Formula	Symmetry	Functional	Remark	Energy of mixing from ScZr3Si4 and MgZr3Si4 in the Imm2 structure [meV/atom]
MgScZr6Si8	C2	rVV10	doubtful: it includes the strain energy of another functional's geometry	7.873